{"formula": "Zr6SiSb2", "sg": "P-62m", "xc": "PET-MAD-S 1.6 (machine-learned potential)", "remark": "without LO-TO splitting", "ω_max(Γ) [cm⁻¹]": 391}
{"formula": "TiCrIrZn", "sg": "F-43m, no. 216", "xc": "r2SCAN", "remark": "without LO-TO splitting", "ω_max(Γ) [cm⁻¹]": 276}